Formula & Space group & Method & DOS within ~0.4 eV of EF [states/eV per atom] \\
\hline
BaCu3O4 & Pm-3n, #223 & LDA & 0.639 \\
MgCdScN & R3m, #160 & r2SCAN+rVV10 & 0.510 \\